Simulation summary

Mg2AuCd (Fm-3m)
functional: MACE-MPA-0 (machine-learned potential)
remark: without LO-TO splitting
highest zone-center phonon frequency: 216 cm-1

InGaSe2 (P63mc)
functional: SevenNet-l3i5+D3(BJ) (machine-learned potential)
remark: without LO-TO splitting
highest zone-center phonon frequency: 258 cm-1

ordered Sc0.5In0.5N (R-3m)
functional: PET-OMat-S (machine-learned potential)
remark: without LO-TO splitting
highest zone-center phonon frequency: 600 cm-1

Cs2HfS3 (P2_1/m)
functional: PET-MAD-S 1.6 (machine-learned potential)
remark: without LO-TO splitting
highest zone-center phonon frequency: 358 cm-1

CoCuAl (P3m1)
functional: PBE
remark: without LO-TO splitting
highest zone-center phonon frequency: 319 cm-1

ordered InP0.4Sb0.6 (Imm2)
functional: PET-MAD-S 1.6 (machine-learned potential)
remark: without LO-TO splitting
highest zone-center phonon frequency: 312 cm-1

Ga2Al2GeO8 (C2/m)
functional: PBEsol
remark: without LO-TO splitting
highest zone-center phonon frequency: 814 cm-1

GaAlAsSb (Cm)
functional: PBE
remark: without LO-TO splitting
highest zone-center phonon frequency: 335 cm-1

Co2Ni (P-3m1)
functional: PBEsol
remark: without LO-TO splitting
highest zone-center phonon frequency: 286 cm-1

Hg2Zn3S4Se (R3m)
functional: Stillinger-Weber (force field)
remark: without LO-TO splitting
highest zone-center phonon frequency: 450 cm-1

MgCd2Zn2Te5 (Imm2)
functional: PBEsol
remark: without LO-TO splitting
highest zone-center phonon frequency: 283 cm-1

LiBiSeTe (Pmn2_1)
functional: PBEsol
remark: without LO-TO splitting
highest zone-center phonon frequency: 421 cm-1

YSc2N3 (I4/mmm)
functional: PET-OMAD-S (machine-learned potential)
remark: without LO-TO splitting
highest zone-center phonon frequency: 602 cm-1

ordered Zr0.5Ti0.5Sn (Pmn2_1)
functional: PET-MAD-S 1.6 (machine-learned potential)
remark: without LO-TO splitting
highest zone-center phonon frequency: 232 cm-1

SrCdSbF (P4/nmm)
functional: RPBE
remark: without LO-TO splitting
highest zone-center phonon frequency: 220 cm-1

CoCuSi4 (R-3m)
functional: PET-OMat-S (machine-learned potential)
remark: without LO-TO splitting
highest zone-center phonon frequency: 388 cm-1